- cubic ScRh3 [#221], r2SCAN structure: r2SCAN with spin–orbit coupling + Boltzmann transport with a constant mean free path (remark: the same calculation in r2SCAN missed its lab check; the mean Hall coefficient's sign depends on the scattering that is assumed) ordinary RH at 295 K (low-field limit, negative if electron-like) -0.124 ×10⁻¹⁰ m³/C